Computed values

| Compound | Symmetry | Case | Functional | Remark | Result |
|---|---|---|---|---|---|
| neutral Ir atom interacting with a neutral Pb atom in vacuum | - | lowest-lying state found, unrestricted orbitals | scalar-relativistic r2SCAN | - | ⟨S²⟩(R = 1 Å) 0.76; ⟨S²⟩(R = 1.1 Å) 0.76; ⟨S²⟩(R = 1.2 Å) 0.76; ⟨S²⟩(R = 1.3 Å) 0.76; ⟨S²⟩(R = 1.4 Å) 0.76; ⟨S²⟩(R = 1.5 Å) 0.76 |
| AlN(0001), with NH2 on three in four of the top Al atoms and NH3 on the rest | - | band of the antisymmetric N-H stretch of hydrogen-bonded NH3 bonded to Al (3 modes per cell), 1.0 nm² cell | DFT-PBEsol | not checked against measurements; the slab has an unscreened polarization field; rough, from few k-points | IR intensity per cell summed over both in-plane directions 2800 km/mol |
| cubic carbon (C) | No. 227 | Te(C) center, charge state -1, 1 unpaired electron, off-center Te, free-carrier scattering neglected | PBEsol (partly with r2SCAN force constants) + T-matrix and Boltzmann transport | the same calculation in r2SCAN missed its lab check on dopants that give free carriers; leaves out scattering by the defect's spin or reorientation; from a small supercell, whose images affect the defect strongly | defect concentration at which κ_latt(300 K) is 10% below its defect-free value 6.6e+17 cm^-3; defect concentration at which κ_latt(300 K) is 50% below its defect-free value 9.2e+18 cm^-3 |
| the gas-phase dissociative ionization e⁻ + AlFCl2 → AlCl2⁺ + F + 2 e⁻ | - | - | B2GP-PLYP-D3(BJ)//ωB97X-D3(BJ) | not checked against measurements | thermochemical threshold Eth(0 K) 14.36 eV |
| a-MgSiO3 | - | reaction Si-O + H2O → Si-OH + H-O of one molecule with one Si-O bond, at one 1.71 Å bond picked for a low product, with the attacked Si bonded to 4 O, and the leaving O to 2 Si and 1 Mg at angles of 112° and 112° to the bond, in the product | r2SCAN+rVV10 | a learned potential made the glass; other bonds change too | r(Si_attacked–O_leaving) 3.45 Å; Si(attacked)–O(molecule) distance 1.68 Å; O(molecule)–H(transferred) distance 3.55 Å; d(O_leaving–H_transferred) 0.97 Å |
| MoSi2 | - | (1 1 -1) surface, C11b structure, unreconstructed, vicinal to (110), lowest-energy edge termination in PBEsol at midway chemical potentials, whose least coordinated atom is Si with 5 neighbours, with 1 more Si atom per period than the crystal and its terraces would have | DFT-PBEsol | not checked against measurements | vacuum work function 4.39 eV |
| Zr(NMe2)4 adsorbed on bare Mo(110) | - | coverage 0.89 × 10¹⁴ cm⁻², molecular state | r2SCAN+rVV10 | this method missed its lab check | E_ads (negative for stable adsorption) -3.87 eV |
| a-InGaZnO4 (cooling rate 3 K/ps) | - | O atom (bonded to 2 Ga and 1 Zn; 3.16 Å from the defect) at interstitial H (charge +1; as a hydroxyl; nearest metals Ga at 2.3 Å, Ga at 2.6 Å, In at 2.8 Å, In at 3.1 Å and In at 3.1 Å) | LAK on r2SCAN geometries | such values missed their lab check; a learned potential made the glass | ¹⁷O quadrupolar coupling constant C_Q 4.02 MHz |
| C-doped InP (F-43m, 6.25% of P sites substituted, 1.2×10²¹ cm⁻³) | - | ordered neutral dopants, r2SCAN+rVV10 lattice parameters of the pristine host, spin-orbit coupling neglected | HSE06 on r2SCAN geometries | not checked against measurements | Fermi velocity relative to that of the undoped band, corrected for supercell zone folding 0.98; spectral weight of the band crossing EF after unfolding 98 %; C-projected weight of the band at EF 5.2 %; contribution of the replaced host atom to the band at the Fermi surface before doping 4.6 % |
| beta-gallia | - | (C(O) + Mg(Ga)) complex, lowest-energy configuration for each charge state | DD-r2SCAN | the pair may not be bound; its two charges lie on unlike sites or axes; not checked against measurements | (1-/2-) level relative to the valence band maximum 4.41 eV; linear pressure coefficient of ε(-1/-2) − E_VBM 27 meV/GPa; pressure coefficient of the depth of the (-1/-2) charge transition level below the conduction band edge 18 meV/GPa |
| tetragonal TlCu2Se2 | No. 139 | r2SCAN-relaxed structure | r2SCAN with spin–orbit coupling + Boltzmann transport with a constant mean free path | the same calculation in r2SCAN missed its lab check; so anisotropic that a polycrystal's value can lie far from the mean | weak-field ordinary Hall coefficient at 295 K with the magnetic field along the a axis 2.19 ×10⁻¹⁰ m³/C; low-field ordinary Hall coefficient RH at 295 K for B ∥ c 3.73 ×10⁻¹⁰ m³/C; ordinary Hall effect (OHE) coefficient averaged over orientations at 295 K (weak field, negative for electrons) 2.70 ×10⁻¹⁰ m³/C |
| o-hafnium dioxide | No. 29 | (H(i) + H(i)) complex, charge +1, spin 1/2, about C1 symmetry, nucleus: O with 4 Hf at 2.11 to 2.29 Å, 2.66 Å from the atom with the most spin | DFT-HSE06 | this charge is never the stable one; the electron may be partly the host's own | ¹⁷O hyperfine coupling (Axx + Ayy + Azz)/3 -18.8 MHz; axial component of the ¹⁷O hyperfine tensor, (A∥ − A_iso)/2 -8.45 MHz; ¹⁷O quadrupolar coupling constant CQ 1.06 MHz; quadrupolar asymmetry parameter ηQ 0.81; spin density integrated over the atom's Voronoi cell 0.072 electrons; spin-up minus spin-down s occupation in the atom's PAW sphere 0.002 electrons |
| gas-phase dissociative electron attachment e⁻ + YH(vinyl)2 → Y(vinyl)2 + H⁻ | - | - | CCSD(T)//ωB97X-D3(BJ) | not checked against measurements | thermochemical threshold Eth(0 K) 2.39 eV |
| one cesium atom on an unsupported 1T-phase PtS2 monolayer with one sulfur vacancy on the upper side | - | adsorption minimum, atom coming from beneath the sheet | r2SCAN+rVV10 | this method missed its lab check | z coordinate relative to the sheet's mid-plane -3.91 Å |
| trigonal Cu2Al3 | No. 164 | V(Al) center | RPBE | the same calculation in r2SCAN missed its lab check on diffusion in compounds; its lowest form is Cu vacancy plus Cu on Al's site | effective formation energy at 300 °C and exact stoichiometry 0.18 eV |
| amorphous 1:1:2 indium-gallium-zinc oxide | - | Zn atom (with a share of the trapped electrons; neighbours O at 1.91, 1.98 and 2.08 Å; nearest metal Zn at 2.61 Å; 4.59 Å from the defect) at interstitial H (charge -1; as a hydroxyl; nearest metals In at 2.5 Å, In at 2.6 Å, Zn at 2.6 Å, Zn at 2.8 Å and In at 2.9 Å) | r2SCAN ΔSCF | not checked against measurements; a learned potential made the glass; metals trap two of the electrons, and in HSE06 such forms are almost never as stable as charge +1; without the cell's charged background, about 0.2 eV higher per unit of positive charge | Zn 2p core-level binding energy shift relative to the Zn average in the defect-free film -0.24 eV |
| Ti | P63/mmc | - | RPBE | in r2SCAN the structure is unstable, or nearly so, even before it's strained | cell parameter a 2.966 Å; c-axis lattice parameter 4.694 Å |
| substitutional Nb on the B site (Nb_B) in freestanding monolayer h-BN | - | - | r2SCAN+rVV10 | such values missed their lab check | (2+/1+) level relative to the valence band maximum -1.67 eV; position of the +2/+1 defect transition level relative to E_vac -7.71 eV; (1+/0) level relative to the valence band maximum 1.42 eV; position of the +1/0 defect transition level relative to E_vac -4.62 eV; (0/1-) level relative to the valence band maximum 4.16 eV; position of the 0/-1 defect transition level relative to E_vac -1.88 eV |
| hexagonal cobalt metal (Co) | No. 194 | cleavage through a sheet of Zn on Co sites in the (0001) plane, zinc sheet concentration 4.78/nm², equivalent to 1 in every 4 primitive planar cells, neutral supercell, split at an interlayer distance of 1.98 Å | DFT-PBEsol | - | rigid decohesion energy at an opening of 2.2 Å 4.315 J m-2; rigid separation energy in the large-separation limit 4.638 J m-2 |
| single Na impurity atom in a borosilicate glass of composition four B to 15 Si | - | total charge +1, EF halfway between the band edges, sample mean over cells with the metal at each cell's lowest-energy site | r2SCAN+rVV10 on r2SCAN geometries | not checked against measurements; the glass is a bond-switching model | incorporation energy with respect to bulk Na -1.82 eV; E_sol vs. isolated Na atom -2.95 eV |
| the gas-phase oxidative addition Mo(CO)5 + SiH2Cl2 → Mo(SiH2Cl)Cl(CO)5 | - | - | transition-state theory with Eckart tunneling on r2SCAN-D4//ωB97X-D3(BJ) | the same calculation in ωB97M-V missed its lab check on rates; may be far slower at low pressure | log10 k_HPL at 100 °C (k in cm³/molecule/s) -17.6; log10 k_HPL at 200 °C (k in cm³/molecule/s) -17.1; log10 k_HPL at 300 °C (k in cm³/molecule/s) -16.7; log10 k_HPL at 400 °C (k in cm³/molecule/s) -16.4 |
| α-aluminium oxide | No. 167 | As(Al) center, neutral charge state | DFT-r2SCAN | - | As displacement from the ideal lattice site 0.11 Å |
| alpha-quartz SiO2 | P3221 | Al on Si's site next to interstitial H, charge +1, spin 1/2, about C1 symmetry, nucleus: O with 2 Si at 1.60 to 1.63 Å, 2.54 Å from the atom with the most spin | DFT-HSE06 | HSE06, which gave the structure, may spread the hole too far | ¹⁷O HFC principal value Aii (lowest in magnitude) 2.91 MHz; oxygen-17 hyperfine interaction tensor eigenvalue with the middle absolute value 3.04 MHz; oxygen-17 hyperfine interaction tensor eigenvalue farthest from zero -43.9 MHz; core contribution to the ¹⁷O Fermi contact term 12.9 MHz |
| MoO2(NH3)Br adsorbed on Mo/N-terminated β-Mo2N(001) | - | - | rev-vdW-DF2 | - | Bader charge on the adsorbate (net) -1.02 e; work function change upon adsorption at one adsorbate per 1.08 nm² -0.46 eV; maximum harmonic vibrational wavenumber of the adsorbate 3432 cm-1 |
| Ta | Im-3m | in tension along [221], other stresses relaxed | DFT-r2SCAN | past the first instability in r2SCAN | σ_true at 22.5% tensile strain 23.9 GPa; σ_true at 25% tensile strain 25.4 GPa; σ_true at 27.5% tensile strain 26.5 GPa; σ_true at 30% tensile strain 26.6 GPa; σ_true at 32.5% tensile strain 26.2 GPa; σ_true at 35% tensile strain 24.6 GPa |
| amorphous 1:1:4 indium-gallium-zinc oxide | - | O atom (bonded to 1 In, 1 Ga and 1 Zn; 2.84 Å from the defect) at an O vacancy holding one H (charge +1; as H on metal; the missing O was bonded to 2 Ga and 1 Zn; nearest metals Zn at 1.9 Å, Ga at 1.9 Å, Ga at 1.9 Å, Ga at 3.2 Å and Ga at 3.4 Å) | DFT-r2SCAN | not checked against measurements; a learned potential made the glass; without the cell's charged background, about 0.2 eV higher per unit of positive charge; with the core hole its sign may differ | initial-state O 1s core-level binding energy shift relative to the O average in the defect-free film 0.31 eV; initial-state contribution to the O 1s binding energy shift, referenced to the same atom with no defect present 0.34 eV |
| interstitial H in a non-crystalline In-Ga-Zn mixed oxide (In:Ga:Zn = 5:1:6 by moles of metal) | - | 162-atom supercell, sample 1 | DD-PBE0 | a learned potential made the glass; not checked against measurements | charge transition level ε(+1/-1) below the CBM using the lowest-energy site of each charge state (-1 state restricted to the hydride) -0.83 eV; CTL (+1/-1) depth from the CBM, most stable site at each charge -0.58 eV |
| unsupported w-ZnO(10-10) film (P6_3mc, 6 cation layers) | - | double-sided adsorption, 2 HCl per side per (2×1) cell of 34 Å² | r2SCAN+rVV10 | not checked against measurements | surface stress f along the 6.46 Å cell axis (f > 0 for tension) 1.74 N/m; surface stress τ transverse to the 6.46 Å unit-cell edge (τ > 0 tensile) 0.32 N/m; magnitude of the surface shear stress along the 6.46 Å cell edge 0.00 N/m |
| cubic wolfram (W) | No. 229 | free-standing 0.48 nm thick (100) film, 3 ML thick | DFT-r2SCAN | magnetic here, unlike the bulk, perhaps spuriously; functionals differ widely on its moments | Fermi-level DOS per atom 0.854 states/(eV atom) |
| one F atom replacing one O atom in amorphous In-Zn oxide (In:Zn atomic ratio 1:3) | - | O site originally coordinated by three Zn at 1.93, 2.02 and 2.03 Å and one In at 2.11 Å | DD-PBE0 | a learned potential made the glass; not checked against measurements; one site in one model | O vacancy filling energy relative to ½F2 (q = 0 empty, q = +1 filled, EF at the CBM, negative if exothermic) -3.75 eV; O vacancy filling energy relative to ½F2 (q = +2 empty, q = +1 filled, EF at the CBM, negative if exothermic) -4.64 eV |
| NiAl (CsCl prototype), Σ5 (310)[001] symmetric tilt GB, Mn on Al site | - | solute concentration at the boundary of 1 atom/0.78 nm² | DFT-PBEsol | not checked against measurements | solute segregation energy to the energetically preferred site from a substitutional site in bulk NiAl (negative if bound) 0.02 eV |
| product complex (PC) for the ligand exchange SiH2I2(g) + Al(C2H5)3(g) → SiHI2CH2CH3(g) + AlH(C2H5)2(g) | - | multiplicity: singlet | r2SCAN-D4//ωB97X-D3(BJ) | not checked against measurements | H − H(separated reactants) at 298 K -59.1 kJ mol⁻¹ |